{"compound": "BaCuGeSr", "system": "thin (11-20)-oriented layer, about 9 Å thick (on the ordered crystal's own axes)", "method": "r²SCAN", "E_vac − EF [eV]": 2.58}